[DFT (r2SCAN)] InGaZnO4 (amorphous, low density, 5.24 g/cm³), In atom (with a share of the trapped electrons; neighbours O at 2.09, 2.10, 2.30 and 2.31 Å; nearest metal In at 2.74 Å; 2.71 Å from the defect) at interstitial H (charge -1; as a hydroxyl; nearest metals Zn at 2.5 Å, In at 2.7 Å, In at 2.7 Å, Zn at 3.1 Å and In at 3.3 Å) (remark: not checked against measurements; a learned potential made the glass; it may ionize in a larger cell; metals trap two of the electrons, and in HSE06 such forms are almost never as stable as charge +1; includes a lasting rearrangement of the glass; without the cell's charged background, about 0.2 eV higher per unit of positive charge; with the core hole its sign may differ): initial-state In 1s core-level binding energy shift relative to the In average in the defect-free film = -0.33 eV, change in the atom's initial-state In 1s binding energy on introducing the defect = -0.12 eV